DFT results

When an O atom (in O3Ru; bonded to Ru, and to Si of the surface) of reacted RuO4 (split into ORu (on Ge and Si), 2 × O (on Ge and Si) and O (on Si)) on bare Si0.5Ge0.5(100), with buckled dimers (p(2×2)) (coverage 0.82 per nm²) is calculated with PBEsol ΔSCF on r2SCAN+rVV10 geometries (remark: not checked against measurements; one random arrangement of the alloy; other products may be lower), the O 1s binding energy minus that of O bonded to Ru in gaseous RuO$_{4}$ is -5.06 eV.
When an O atom (in C8H21HfO4; bonded to C and Hf; O-C 1.40 Å, O-Hf 1.91 Å) of reacted Hf(OEt)4 (turned into C8H21HfO4 (with H from the slab, on Ru)) on Ru(0001) fully covered with fcc-site H (adsorption density 0.63 nm⁻²) is calculated with r2SCAN ΔSCF on r2SCAN+rVV10 geometries (remark: not checked against measurements; other products may be lower), the core-level O 1s binding-energy shift (relative to O bonded to C and Hf in gaseous Hf(OEt)4, a mean over 4 such atoms, after adding the adsorbate-free surface's work function) is -0.83 eV, the initial-state part of the O 1s shift (relative to O bonded to C and Hf in gaseous Hf(OEt)4, a mean over 4 such atoms, after adding the adsorbate-free surface's work function) is 1.17 eV and the final-state (screening) part of the O 1s shift (relative to O bonded to C and Hf in gaseous Hf(OEt)4, a mean over 4 such atoms, after adding the adsorbate-free surface's work function) is -2.00 eV.